compound  system  theory  remark  E_B(Ga 2p3/2) (adsorbate-free surface E_vac = 0, calibrated to one experimental line) [eV]
clean GaN(10-10) surface  surface Ga atom (bonded to 3 N, and to O of the adsorbate; level with the adsorbate-free surface's top heavy atom; Ga-N 1.85 to 1.98 Å, Ga-adsorbate O 1.89 Å) beside reacted hexafluoroacetylacetone (enol) (split into C5HF6O2 (on Ga and N) and H (on N)), coverage 1.01 per nm²  r2SCAN ΔSCF on r2SCAN+rVV10 geometries  its lab check passed, but had no case like this; its calibration, in a metal, may not carry over; other products may be lower  1121.60